According to r²SCAN, H_{i} in zinc-blende CdTe (space group F-43m, cubic) (charge state +1) (remark: such values missed their lab check, which had only other elements) has an initial-state Te 3d binding-energy shift from the perfect crystal (one atom 1.7 Å from the defect's centre) of 1.02 eV, an initial-state Cd 3d binding-energy shift from the perfect crystal (one atom 2.4 Å from the defect's centre) of 0.70 eV, an initial-state Cd 3d binding-energy shift from the perfect crystal (mean over 3 atoms 3.7 Å from the defect's centre) of 0.37 eV, an initial-state Te 3d binding-energy shift from the perfect crystal (mean over 3 atoms 3.8 Å from the defect's centre) of 0.38 eV, an initial-state Te 3d binding-energy shift from the perfect crystal (mean over 6 atoms 4.8 Å from the defect's centre) of 0.28 eV and an initial-state Cd 3d binding-energy shift from the perfect crystal (one atom 4.9 Å from the defect's centre) of 0.27 eV.